compound, space group, theory, result
Ca4AuZr3V8O32, Cm, r2SCAN, density 4.19 g/cm³; energy above competing phases 66 meV/atom; cohesive energy 6.04 eV/atom
Hf6MnRu5, Immm, r2SCAN, net magnetic moment 0.00 μB/atom